Computed values

crystal & symmetry & case & method & remark & result \\
\hline
Al$_4$Si & #87 & (100) face, 12.5 Å film & DFT-LDA & - & computed energy gap 0.0 eV \\
Cr$_5$Al & #123 & (101) face, 10.9 Å film & GGA-PBEsol & doubtful & workfunction 4.0 eV \\